{"formula": "LaIrSbO", "sg": "P4/nmm", "case": "(1 0 0) surface plane, film thickness 6.3 Å", "xc": "vdW-DF-C09", "work function Φ [eV]": 3.27}
{"formula": "La2Rh3NiAs4", "sg": "P-4m2", "case": "substitutional Ge on the As site (Ge_As) (site 3 of 3), x_Ge = 25%", "xc": "LDA", "DOS near EF (about ±0.4 eV) [states/eV per atom]": 0.625}
{"formula": "Ba3Ni2RuIr3As6", "sg": "F222", "xc": "PET-OMat-S (machine-learned potential)", "V/N [Å³ per atom]": 21.5}
{"formula": "Hf2ZrCoCu2Al3", "sg": "Amm2", "case": "(0 1 0) surface plane, film thickness 16.7 Å", "xc": "PBEsol", "DOS near EF (about ±0.2 eV) [states/eV per atom]": 0.730}
{"formula": "Zr3RuLiZn", "sg": "I4/mmm", "xc": "LDA (VWN)", "remark": "doubtful: it includes the strain energy of another functional's geometry", "formation energy referenced to the P4/mmm phases of Zr3RuZn2 and Zr3RuLi2 [meV per atom]": -41.06}
{"formula": "Si4C3Ge", "sg": "Pmn2_1", "xc": "r2SCAN+D3(BJ)", "DOS near EF (about ±0.4 eV) [states/eV per atom]": 0.115}
{"formula": "Zr4Mo3WSi4", "sg": "C2/m", "xc": "PET-MAD-S 1.6 (machine-learned potential)", "G_VRH [GPa]": 74.45, "E_VRH [GPa]": 193.4, "maximum zone-centre vibrational frequency of the computational cell [1/cm]": 356.3, "formation energy referenced to the I4/mmm phases of ZrMoSi and ZrWSi [meV per atom]": 2.396, "ν (Hill average)": 0.299, "longitudinal sound speed in the polycrystalline material [km s⁻¹]": 5.818}
{"formula": "CaGe2O5", "sg": "P-1", "case": "substitutional Br on the O site (Br_O) (site 1 of 5), 1/20 substitution", "xc": "HSE06", "remark": "doubtful: a missing or small moment may come from starting with too little spin, or none", "computed largest energy gap near the Fermi level [eV]": 3.365, "computed energy separation between the highest filled and lowest empty states [eV]": 0.000}
{"formula": "K2TlInAu4I8", "sg": "P222", "xc": "r2SCAN", "formation energy [eV/atom]": -0.74}
{"formula": "Zr3NbS8", "sg": "R-3m", "case": "neutral S monovacancy (V_S) (next to 3 Zr), relative to the pure elements, supercell of 24 atoms", "xc": "HSE06", "remark": "doubtful: it includes the strain energy of another functional's geometry", "defect formation energy [eV]": 3.85}
{"formula": "CsRbNbVN4", "sg": "F-43m", "xc": "HSE06", "V/N [Å³ per atom]": 19.4}
{"formula": "strontium trisulfide", "sg": "Aea2", "case": "(0 1 0) surface plane, film thickness 8.1 Å", "xc": "PBEsol", "computed min. direct gap [eV]": 1.420}
{"formula": "Cd2HgSSe2", "sg": "P3m1", "case": "substitutional As on the Se site (As_Se) (next to 1 Cd and 3 Hg), 1/8 substitution", "xc": "PBEsol", "remark": "doubtful: the moment doesn't fit the electron count, so bands are partly filled on this k-mesh", "net μ_spin per cell [Bohr magnetons]": 0.556, "max. atomic spin moment ms [Bohr magnetons]": 0.118}
{"formula": "φ-AgIn2", "sg": "I4/mcm", "case": "substitutional Co on the Ag site (Co_Ag), 1/8 substitution", "xc": "AM05", "remark": "doubtful: the k-mesh, or the interpolation on it, may be too coarse", "DOS near EF (about ±0.4 eV) [states/eV per atom]": 0.423}
{"formula": "M-type lutetium orthotantalate", "case": "substitutional S on the O site (S_O) (3-fold site), 1/16 substitution", "xc": "r2SCAN+D3(BJ)-ATM", "substitution energy E_sub [eV]": 4.45}
{"formula": "HfPd4In3", "sg": "I4/mmm", "case": "neutral Pd-on-Hf antisite (Pd_Hf), relative to the pure elements, supercell of 32 atoms", "xc": "r2SCAN", "remark": "doubtful", "defect formation energy [eV]": 1.01}